Relaxed structures from a DFT study of a C vacancy near the interface of SiO2 on 4H-SiC(1-100)

They can include metastable forms and reference structures, such as a clean host or a free molecule. Learned potentials proposed many of the starting structures, and made any amorphous part.

A periodic cell (C79H4O69Si112, charge +2), relaxed in r2SCAN:
264
Lattice="12.3112 0 0 0 10.0772 0 -0.1149 0.7693 25.09" pbc="T T T"
C 4.607 7.194 0.148
Si 7.625 5.167 0.171
Si 4.528 5.28 0.158
C 7.764 7.075 0.199
C 1.493 7.185 0.232
H 3.036 10.033 0.165
Si 10.758 5.143 0.337
Si 1.485 5.295 0.299
C 10.748 7.035 0.375
Si 6.162 7.783 1.018
Si 6.094 2.698 1.128
Si 12.304 2.656 1.147
Si 3.029 2.788 1.108
C 9.156 4.546 1.126
C 6.079 4.581 1.052
Si 3.056 7.767 1.112
Si 9.194 2.701 1.217
C -0.005 4.541 1.171
C 3.039 4.681 1.18
Si 9.215 7.769 1.18
Si 12.29 7.766 1.171
C 3.045 9.635 1.19
C 12.239 9.643 1.185
C 6.17 9.662 1.153
C 9.196 9.66 1.175
Si 1.501 0.201 2.029
Si 4.591 0.212 2.006
C 1.533 2.092 2.027
C 4.555 2.107 2.001
Si 7.667 0.196 2.064
Si 10.733 0.194 2.081
C 7.637 2.094 2.071
C 10.748 2.086 2.068
Si 6.098 5.212 2.857
Si 9.197 5.206 2.9
Si 12.291 5.204 2.936
Si 3.044 5.254 2.935
C 3.055 7.144 2.913
C 6.138 7.114 2.854
C 12.287 7.107 2.941
C 9.212 7.105 2.966
Si 7.656 7.775 3.686
Si 1.517 2.712 3.806
Si 4.566 2.711 3.787
Si 7.654 2.694 3.827
Si 10.752 2.705 3.825
C 1.515 4.602 3.839
C 4.587 4.604 3.802
C 7.647 4.615 3.794
C 10.732 4.596 3.814
Si 10.763 7.749 3.825
Si 1.516 7.755 3.814
Si 4.59 7.768 3.767
C 1.503 9.641 3.816
C 4.596 9.648 3.797
C 10.741 9.628 3.848
C 7.67 9.62 3.859
Si -0.022 0.194 4.717
Si 3.045 0.193 4.692
Si 6.113 0.195 4.697
Si 9.219 0.188 4.723
C 3.047 2.086 4.698
C 6.115 2.085 4.691
C 9.203 2.083 4.717
C 12.286 2.088 4.709
Si 7.659 5.118 5.58
Si 1.508 5.226 5.611
Si 4.578 5.222 5.572
Si 10.751 5.221 5.588
C 1.516 7.124 5.602
C 4.611 7.122 5.556
C 10.74 7.116 5.6
Si -0.029 2.712 6.482
Si 3.041 2.709 6.469
Si 6.127 2.692 6.461
Si 9.208 2.696 6.493
C 3.056 4.601 6.494
C 6.12 4.612 6.466
C 9.207 4.62 6.483
C 12.27 4.603 6.498
Si -0.011 7.755 6.518
Si 3.049 7.753 6.494
Si 6.05 7.783 6.52
C -0.028 9.638 6.496
C 3.051 9.637 6.475
C 6.148 9.633 6.47
C 9.204 9.635 6.498
Si 9.329 7.794 6.57
C 4.593 2.084 7.328
C 1.499 2.087 7.36
C 7.665 2.085 7.358
C 10.748 2.099 7.396
Si 1.51 10.272 7.385
Si 4.578 10.266 7.367
Si 7.673 10.272 7.393
Si 10.771 10.278 7.413
C 6.166 7.115 8.234
Si 3.055 5.225 8.288
Si 6.125 5.219 8.253
Si 9.212 5.223 8.285
Si 12.267 5.229 8.29
C -0.035 7.125 8.289
C 3.067 7.122 8.268
C 9.204 7.12 8.273
Si 1.49 2.704 9.139
Si 4.595 2.708 9.096
Si 7.666 2.71 9.143
C 7.659 4.6 9.104
C 4.602 9.622 9.123
Si 10.755 2.718 9.204
C 1.493 4.595 9.153
C 4.611 4.599 9.167
C 10.73 4.611 9.213
Si 4.613 7.742 9.155
Si 1.519 7.751 9.169
Si 7.678 7.764 9.178
Si 10.753 7.761 9.208
C 1.505 9.636 9.158
C 7.683 9.641 9.151
C 10.758 9.645 9.179
C 3.055 2.054 9.92
C 6.112 2.076 9.968
C 9.199 2.086 10.031
Si 3.061 10.235 10.025
Si 6.129 10.272 10.014
C -0.013 2.105 10.114
Si -0.016 10.28 10.102
Si 9.221 10.282 10.068
Si 1.487 5.239 10.932
Si 7.648 5.238 10.865
C 1.522 7.131 10.937
C 4.673 7.117 10.925
C 7.684 7.138 10.94
Si 4.651 5.222 10.997
Si 10.724 5.26 11.037
C 10.713 7.155 10.997
Si 3.04 2.704 11.628
Si 6.067 2.681 11.734
Si 9.214 2.689 11.816
C 3.038 4.593 11.75
C 9.124 4.566 11.785
Si 3.114 7.705 11.785
Si -0.024 7.772 11.824
Si 6.177 7.808 11.846
C 3.078 9.574 11.798
C 6.14 9.679 11.77
C 9.224 9.699 11.846
Si -0.012 2.76 11.946
C 6.209 4.554 11.865
C -0.041 4.655 11.935
Si 9.178 7.824 11.893
C -0.016 9.633 11.888
C 4.517 2.092 12.601
C 7.606 2.119 12.642
C 1.615 2.053 12.659
C 10.738 2.092 12.729
Si 1.572 10.224 12.708
Si 4.594 10.28 12.67
Si 7.651 10.331 12.692
Si 10.766 10.296 12.813
O 8.698 4.95 13.151
O 3.3 6.93 13.229
O 12.233 7.109 13.316
Si 7.157 4.454 13.547
Si 2.997 5.341 13.468
O 6.385 7.491 13.463
O 8.971 7.561 13.514
Si 0.079 5.512 13.635
H 10.67 2.482 13.755
O 7.308 2.838 13.892
O 2.124 2.532 13.954
Si 3.769 2.776 14.147
H 4.63 9.814 14.07
O 1.567 5.26 14.198
O 1.729 9.705 14.226
O 7.608 9.714 14.198
O 4.014 4.404 14.327
Si 7.654 8.084 14.357
O 10.823 9.819 14.37
O 11.373 5.084 14.802
O 6.649 5.131 14.879
O 4.209 2.069 15.499
O 2.794 7.732 15.745
Si 1.76 8.99 15.681
O 7.643 7.801 15.942
Si 11.185 9.401 15.908
O 0.233 8.509 15.959
Si 11.328 4.679 16.376
Si 6.109 5.161 16.407
O 11.014 3.091 16.453
O 5.073 6.406 16.465
O 9.946 8.664 16.599
O 11.514 0.61 16.805
Si 3.984 7.522 16.845
O 2.277 10.095 16.757
Si 4.2 2.832 16.935
O 5.491 3.776 16.966
O 2.956 3.856 17.08
O 0.451 4.93 17.122
O 10.121 5.456 17.094
O 4.619 9.022 17.107
O 7.423 5.267 17.289
Si 8.501 8.346 17.254
Si 11.695 2.032 17.472
O 0.934 2.423 17.709
Si 3.582 10.145 17.736
Si 1.533 3.926 17.825
O 4.168 1.568 17.949
Si 8.803 5.534 18.032
O 7.768 9.637 17.959
O 3.245 7.096 18.228
O 8.676 7.144 18.362
O 11.029 2.143 18.934
O 8.904 4.369 19.174
O 3.175 9.587 19.205
O 1.806 4.339 19.363
Si 8.016 10.207 19.492
Si 3.325 8.008 19.567
O 9.589 9.789 19.612
O 7.891 1.786 19.783
O 4.807 7.77 20.164
Si 8.567 3.241 20.322
O 11.685 8.147 20.345
Si 11.284 2.155 20.533
O 2.082 7.598 20.492
O 7.014 9.317 20.471
Si 10.673 9.373 20.73
Si 1.202 4.332 20.857
O 0.207 3.071 21.019
O 11.541 10.711 21.046
O 9.908 2.778 21.115
O 0.382 5.725 21.068
Si 0.6 7.331 21.065
Si 6.114 8.068 21.055
O 6.943 6.678 21.238
O 7.787 4.168 21.45
O 2.441 4.141 21.929
O 9.677 8.984 21.945
Si 7.801 5.64 22.15
O 9.239 6.422 22.372
O 5.513 8.343 22.536
O 0.598 7.887 22.58
Si 9.374 7.897 23.057
O 2.934 8.953 23.108
Si 2.745 4.502 23.467
Si 1.4 8.788 23.624
Si 4.474 8.93 23.589
O 4.096 5.416 23.749
O 7.301 5.47 23.71
O 0.778 10.307 23.683
O 4.951 10.5 23.741
O 7.643 0.903 23.851
O 10.496 0.875 23.886
O 1.462 5.415 23.901
O 8.003 8.26 23.913
H 10.696 5.49 24.02
O 10.641 8.142 24.058
Si 11.989 1.043 24.546
Si 6.166 1.125 24.533
Si 9.07 1.212 24.578
O 2.864 3.262 24.561
O 5.962 2.733 24.745
O -0.091 2.662 24.763
O 9.074 2.832 24.812

A periodic cell (C79H4O69Si112, charge -2), relaxed in r2SCAN:
264
Lattice="12.3112 0 0 0 10.0772 0 -0.1149 0.7693 25.09" pbc="T T T"
Si 7.66 5.188 0.202
Si 4.569 5.301 0.198
C 7.798 7.09 0.2
C 1.536 7.2 0.248
C 4.652 7.214 0.181
H 3.069 10.042 0.184
Si 10.784 5.164 0.348
Si 1.515 5.31 0.33
C 10.785 7.058 0.335
Si 6.132 2.722 1.147
Si 3.061 2.799 1.139
C 6.112 4.606 1.068
C 9.191 4.561 1.118
Si 6.221 7.796 1.098
Si 0.012 2.664 1.164
Si 9.218 2.721 1.221
C 0.022 4.551 1.172
C 3.07 4.694 1.194
Si 0.004 7.773 1.186
Si 3.1 7.78 1.161
Si 9.26 7.779 1.173
C 3.077 9.648 1.209
C 6.197 9.68 1.159
C 9.222 9.676 1.165
C 12.265 9.651 1.193
Si 4.627 0.223 2.039
C 1.558 2.1 2.033
C 4.586 2.124 2.012
Si 1.527 0.206 2.053
Si 7.693 0.233 2.083
Si 10.746 0.194 2.102
C 7.666 2.126 2.054
C 10.772 2.09 2.064
Si 9.215 5.24 2.919
Si 6.17 5.252 2.918
C 0.017 7.112 2.932
C 6.229 7.148 2.907
C 9.277 7.122 2.876
C 3.107 7.155 2.942
Si -0.002 5.213 2.959
Si 3.086 5.268 2.969
Si 1.536 2.715 3.826
Si 4.605 2.734 3.815
Si 7.689 2.736 3.84
Si 10.761 2.71 3.835
C 1.542 4.603 3.843
C 4.625 4.622 3.82
C 7.695 4.617 3.819
C 10.756 4.586 3.807
Si 10.766 7.718 3.845
Si 1.544 7.752 3.835
Si 4.675 7.77 3.82
C 1.522 9.643 3.825
C 10.749 9.62 3.847
C 4.623 9.661 3.814
C 7.685 9.706 3.806
Si 7.821 7.816 3.878
Si 3.068 0.193 4.706
Si 6.151 0.215 4.721
Si 9.207 0.189 4.739
Si 12.283 0.176 4.721
C -0.009 2.078 4.706
C 3.069 2.093 4.704
C 6.14 2.11 4.697
C 9.23 2.086 4.711
Si 1.522 5.231 5.624
Si 10.745 5.222 5.6
Si 4.645 5.251 5.605
C 1.523 7.123 5.614
C 4.689 7.145 5.602
C 10.691 7.075 5.572
Si 7.784 5.259 5.661
Si 8.638 7.557 6.173
Si 3.051 2.719 6.479
Si 6.145 2.725 6.473
Si 9.233 2.664 6.503
Si 12.274 2.688 6.487
C 9.278 4.498 6.52
C -0.023 4.578 6.496
C 3.076 4.609 6.497
C 6.156 4.604 6.486
Si 3.092 7.744 6.488
Si 12.208 7.714 6.474
C 3.041 9.634 6.483
C 9.146 9.599 6.465
C 12.261 9.604 6.486
C 6.092 9.707 6.505
Si 6.261 7.821 6.571
C 4.583 2.1 7.341
C 10.762 2.026 7.401
C 1.5 2.068 7.356
C 7.669 2.079 7.367
Si 1.484 10.244 7.362
Si 10.692 10.191 7.358
Si 4.572 10.285 7.362
Si 7.666 10.263 7.359
Si 6.12 5.236 8.246
C 9.135 7.075 8.23
Si 3.051 5.222 8.285
Si 9.202 5.218 8.256
Si 12.247 5.21 8.272
C 3.043 7.115 8.28
C 6.093 7.114 8.323
C 12.24 7.1 8.274
Si 1.474 2.685 9.122
Si 4.583 2.707 9.087
Si 7.654 2.7 9.12
C 7.645 4.577 9.11
Si 1.478 7.73 9.134
Si 7.664 7.719 9.147
Si 10.654 7.712 9.116
C 4.572 9.616 9.134
C 7.66 9.617 9.147
Si 10.741 2.685 9.172
C 1.48 4.577 9.151
C 4.598 4.592 9.187
C 10.723 4.577 9.214
Si 4.591 7.73 9.167
C 1.479 9.616 9.152
C 10.724 9.603 9.162
C 3.036 2.04 9.92
C 6.096 2.058 9.967
C 9.185 2.059 10.025
Si 3.036 10.219 10.004
Si 9.194 10.25 10.033
Si 6.115 10.25 9.992
C -0.027 2.075 10.11
Si 12.255 10.246 10.062
Si 7.637 5.227 10.842
Si 1.465 5.224 10.911
C 1.493 7.114 10.927
Si 4.632 5.216 10.989
Si 10.701 5.241 11.003
C 4.631 7.109 10.967
C 7.656 7.122 10.964
C 10.682 7.131 10.977
Si 3.015 2.69 11.61
Si 6.054 2.666 11.71
Si 9.194 2.671 11.785
C 9.109 4.545 11.776
C 3.013 4.578 11.756
Si 3.075 7.687 11.784
Si 12.247 7.745 11.788
Si 6.152 7.79 11.844
C 3.048 9.559 11.799
C 6.118 9.665 11.773
C 9.202 9.676 11.841
Si -0.034 2.738 11.917
C 6.194 4.539 11.869
C 12.248 4.633 11.929
Si 9.156 7.796 11.873
C -0.044 9.609 11.877
C 4.498 2.081 12.596
C 7.588 2.104 12.635
Si 4.569 10.266 12.649
C 1.591 2.036 12.651
C 10.717 2.072 12.717
Si 1.541 10.209 12.677
Si 7.632 10.317 12.671
Si 10.741 10.277 12.78
O 8.695 4.927 13.157
O 3.222 6.921 13.253
O 12.217 7.091 13.305
Si 7.149 4.434 13.515
Si 2.956 5.323 13.454
O 6.358 7.495 13.488
O 8.962 7.555 13.524
Si 0.058 5.494 13.602
H 10.65 2.464 13.74
O 7.302 2.823 13.896
O 2.102 2.501 13.96
Si 3.745 2.766 14.118
H 4.596 9.816 14.059
O 1.531 5.224 14.209
O 1.694 9.711 14.221
O 7.599 9.718 14.199
O 3.975 4.396 14.339
Si 7.643 8.088 14.337
O 10.813 9.828 14.371
O 11.362 5.092 14.808
O 6.654 5.11 14.87
O 4.181 2.077 15.494
Si 1.746 8.998 15.659
O 2.779 7.74 15.757
O 7.641 7.815 15.942
Si 11.178 9.414 15.891
O 0.225 8.52 15.981
Si 11.323 4.688 16.367
Si 6.107 5.161 16.378
O 11.01 3.101 16.467
O 5.076 6.415 16.45
O 9.951 8.676 16.616
O 2.272 10.101 16.747
O 11.505 0.617 16.814
Si 3.989 7.532 16.826
Si 4.185 2.848 16.913
O 5.479 3.788 16.964
O 2.95 3.878 17.102
O 0.435 4.936 17.148
O 10.113 5.459 17.096
O 4.622 9.037 17.086
Si 8.498 8.354 17.241
O 7.405 5.272 17.291
Si 11.698 2.039 17.474
O 0.941 2.429 17.706
Si 3.581 10.158 17.712
Si 1.526 3.937 17.841
O 4.159 1.583 17.936
Si 8.79 5.54 18.024
O 7.777 9.645 17.97
O 3.278 7.105 18.226
O 8.668 7.15 18.355
O 11.053 2.167 18.944
O 8.899 4.37 19.162
O 3.187 9.6 19.185
O 1.805 4.338 19.38
Si 8.038 10.208 19.505
Si 3.353 8.024 19.561
O 9.618 9.807 19.604
O 7.907 1.793 19.79
O 4.837 7.802 20.149
Si 8.571 3.257 20.333
O 11.719 8.171 20.354
Si 11.3 2.176 20.548
O 2.105 7.604 20.468
O 7.037 9.322 20.48
Si 10.691 9.386 20.741
Si 1.225 4.355 20.893
O 11.558 0.653 21.041
O 0.217 3.096 21.037
O 9.92 2.802 21.112
O 0.403 5.751 21.072
Si 0.635 7.359 21.088
Si 6.129 8.076 21.084
O 6.942 6.675 21.23
O 7.791 4.187 21.443
O 2.465 4.171 21.95
O 9.675 8.99 21.92
Si 7.816 5.661 22.171
O 9.258 6.441 22.321
O 5.512 8.343 22.542
O 0.665 7.923 22.581
Si 9.398 7.904 23.058
O 2.977 8.979 23.123
Si 2.778 4.536 23.508
Si 4.512 8.944 23.646
O 7.335 5.49 23.715
Si 1.449 8.809 23.668
O 0.801 10.32 23.685
O 5.005 10.511 23.727
O 4.128 5.447 23.762
O 7.674 0.928 23.854
O 10.526 0.888 23.88
O 1.491 5.45 23.907
O 8.021 8.253 23.882
H 10.732 5.509 24.027
O 10.698 8.131 23.997
Si 6.2 1.141 24.566
Si 12.012 1.051 24.574
Si 9.102 1.23 24.603
O 2.89 3.283 24.57
O 5.98 2.751 24.749
O -0.059 2.671 24.763
O 9.116 2.853 24.8

A periodic cell (C79H4O69Si112, charge +2), relaxed in HSE06:
264
Lattice="12.3112 0 0 0 10.0772 0 -0.1149 0.7693 25.09" pbc="T T T"
Si 7.624 5.165 0.183
Si 4.525 5.277 0.172
C 7.767 7.072 0.208
C 1.493 7.181 0.248
C 4.609 7.191 0.163
H 3.037 10.027 0.18
Si 1.484 5.293 0.316
Si 10.755 5.141 0.357
C 10.746 7.033 0.385
Si 6.166 7.777 1.033
Si 6.094 2.693 1.143
Si 3.027 2.788 1.119
C 9.153 4.542 1.142
C 6.077 4.578 1.062
Si 3.057 7.762 1.125
Si 12.303 2.649 1.162
Si 9.193 2.696 1.235
C 12.304 4.535 1.185
C 3.038 4.679 1.193
Si 9.214 7.763 1.198
Si 12.288 7.761 1.185
C 3.046 9.63 1.204
C 12.239 9.639 1.204
C 6.171 9.656 1.171
C 9.195 9.654 1.196
Si 1.502 0.196 2.042
Si 4.591 0.207 2.018
C 1.534 2.088 2.037
C 4.552 2.103 2.01
Si 7.667 0.191 2.081
Si 10.732 0.19 2.095
C 7.636 2.089 2.083
C 10.748 2.081 2.081
Si 6.097 5.208 2.865
Si 9.195 5.202 2.911
Si 12.29 5.2 2.946
Si 3.043 5.251 2.946
C 3.054 7.139 2.923
C 6.139 7.11 2.867
C 9.21 7.101 2.981
C 12.286 7.101 2.951
Si 7.654 7.771 3.701
Si 1.517 2.708 3.812
Si 4.565 2.708 3.793
Si 7.653 2.692 3.835
Si 10.752 2.702 3.833
C 1.514 4.598 3.847
C 4.586 4.601 3.808
C 7.644 4.613 3.802
C 10.731 4.592 3.821
Si 10.763 7.745 3.833
Si 1.515 7.751 3.822
Si 4.59 7.764 3.775
C 1.503 9.636 3.825
C 4.595 9.644 3.806
C 7.669 9.615 3.871
C 10.741 9.624 3.859
Si -0.022 0.19 4.722
Si 3.045 0.189 4.697
Si 6.112 0.193 4.702
Si 9.219 0.186 4.729
C 3.046 2.082 4.701
C 6.113 2.082 4.693
C 9.202 2.08 4.721
C 12.285 2.084 4.712
Si 7.657 5.112 5.583
Si 1.508 5.223 5.615
Si 4.577 5.22 5.575
Si 10.75 5.218 5.591
C 1.515 7.12 5.606
C 4.611 7.119 5.56
C 10.74 7.112 5.604
Si -0.029 2.709 6.482
Si 3.04 2.706 6.469
Si 6.126 2.69 6.46
Si 9.208 2.694 6.493
C 3.055 4.598 6.495
C 6.119 4.61 6.465
C 9.205 4.619 6.482
C 12.268 4.6 6.499
Si 3.049 7.75 6.494
Si -0.011 7.752 6.518
Si 6.047 7.781 6.519
C -0.029 9.634 6.497
C 3.05 9.633 6.476
C 6.148 9.63 6.471
C 9.204 9.633 6.499
Si 9.335 7.795 6.572
C 4.592 2.081 7.323
C 1.498 2.083 7.356
C 7.665 2.083 7.353
C 10.748 2.097 7.393
Si 1.51 10.268 7.382
Si 4.578 10.264 7.364
Si 7.672 10.27 7.39
Si 10.771 10.276 7.411
Si 6.124 5.218 8.249
C 6.167 7.112 8.229
Si 3.054 5.222 8.286
Si 9.211 5.221 8.281
Si 12.265 5.226 8.287
C -0.036 7.121 8.287
C 3.067 7.119 8.266
C 9.202 7.117 8.269
Si 1.489 2.7 9.131
Si 4.595 2.706 9.086
Si 7.665 2.708 9.134
C 1.491 4.591 9.146
C 7.658 4.597 9.095
Si 4.614 7.739 9.148
C 4.602 9.618 9.115
C 7.684 9.639 9.143
Si 10.755 2.715 9.196
C 4.611 4.596 9.16
C 10.729 4.608 9.208
Si 1.518 7.747 9.163
Si 7.678 7.763 9.171
Si 10.751 7.758 9.203
C 1.504 9.632 9.152
C 10.759 9.642 9.174
C 3.055 2.049 9.906
C 6.111 2.073 9.954
C 9.199 2.084 10.018
Si 3.061 10.231 10.015
Si 6.129 10.27 10.001
C -0.013 2.101 10.104
Si -0.015 10.275 10.095
Si 9.222 10.281 10.057
Si 1.483 5.236 10.922
Si 7.648 5.235 10.853
C 1.521 7.127 10.928
C 4.675 7.114 10.916
C 7.683 7.136 10.929
Si 4.65 5.219 10.984
Si 10.72 5.257 11.028
C 10.709 7.152 10.988
Si 3.039 2.701 11.611
Si 6.068 2.678 11.716
C 3.036 4.59 11.732
Si 9.213 2.687 11.799
C 6.208 4.551 11.847
C 9.12 4.566 11.78
Si 3.115 7.7 11.77
Si -0.026 7.766 11.812
Si 6.179 7.81 11.834
C 3.08 9.571 11.784
C 6.141 9.681 11.754
C 9.225 9.7 11.833
Si -0.01 2.754 11.93
C -0.044 4.651 11.923
Si 9.174 7.827 11.879
C -0.015 9.629 11.88
C 1.618 2.052 12.648
C 4.516 2.093 12.582
C 7.606 2.124 12.629
C 10.739 2.089 12.711
Si 1.575 10.222 12.696
Si 4.594 10.283 12.651
Si 7.651 10.335 12.671
Si 10.767 10.295 12.801
O 8.692 4.947 13.127
O 3.299 6.924 13.209
O 12.226 7.1 13.3
Si 2.993 5.338 13.444
O 6.389 7.505 13.449
Si 7.154 4.45 13.524
O 8.967 7.567 13.496
Si 0.077 5.508 13.623
H 10.672 2.48 13.736
O 2.124 2.536 13.921
O 7.313 2.836 13.862
Si 3.764 2.781 14.125
H 4.636 9.824 14.051
O 1.566 5.259 14.174
O 1.744 9.706 14.213
O 7.608 9.725 14.176
O 4.006 4.404 14.304
Si 7.656 8.1 14.339
O 10.823 9.827 14.36
O 6.629 5.125 14.848
O 11.388 5.083 14.804
O 4.201 2.084 15.481
O 2.798 7.737 15.741
Si 1.77 8.997 15.67
O 7.655 7.827 15.924
O 0.24 8.528 15.945
Si 11.19 9.414 15.897
Si 11.343 4.679 16.377
Si 6.11 5.162 16.382
O 11.026 3.095 16.452
O 5.077 6.408 16.457
O 9.955 8.679 16.597
O 2.294 10.097 16.744
O 11.519 0.621 16.791
Si 3.99 7.524 16.837
Si 4.208 2.834 16.921
O 5.494 3.782 16.949
O 2.963 3.847 17.095
O 0.463 4.925 17.127
O 10.138 5.449 17.101
O 4.629 9.02 17.09
O 7.439 5.267 17.236
Si 8.509 8.355 17.242
Si 11.702 2.035 17.471
O 0.938 2.423 17.713
Si 3.6 10.145 17.718
Si 1.54 3.921 17.834
O 4.194 1.563 17.924
Si 8.802 5.532 18.009
O 7.78 9.638 17.964
O 3.258 7.106 18.224
O 8.674 7.14 18.333
O 11.036 2.137 18.93
O 8.87 4.372 19.155
O 3.196 9.598 19.188
O 1.808 4.332 19.371
Si 8.008 10.21 19.499
Si 3.332 8.022 19.558
O 9.575 9.79 19.643
O 7.88 1.79 19.785
O 4.803 7.774 20.169
Si 8.55 3.252 20.312
O 11.689 8.171 20.367
Si 11.274 2.17 20.529
O 2.079 7.631 20.475
O 7.002 9.322 20.471
Si 10.667 9.386 20.753
Si 1.201 4.342 20.863
O 0.19 3.093 21.018
O 11.521 0.656 21.061
O 9.898 2.801 21.093
O 0.399 5.745 21.061
Si 0.61 7.352 21.067
Si 6.105 8.076 21.063
O 6.932 6.689 21.259
O 7.78 4.184 21.444
O 2.429 4.145 21.946
O 9.684 8.981 21.971
Si 7.792 5.646 22.161
O 9.229 6.425 22.386
O 5.5 8.359 22.538
O 0.62 7.889 22.586
Si 9.372 7.893 23.078
O 2.935 8.97 23.139
Si 2.738 4.505 23.483
Si 1.402 8.79 23.642
Si 4.475 8.936 23.607
O 7.303 5.469 23.723
O 0.768 10.301 23.705
O 4.088 5.416 23.766
O 4.958 10.5 23.765
O 7.646 0.9 23.879
O 10.493 0.87 23.916
O 1.458 5.414 23.921
O 8.007 8.253 23.941
H 10.685 5.49 24.04
O 10.636 8.121 24.08
Si 11.985 1.038 24.569
Si 6.171 1.123 24.556
Si 9.069 1.21 24.605
O 2.861 3.265 24.574
O -0.093 2.654 24.782
O 5.965 2.728 24.764
O 9.075 2.827 24.833
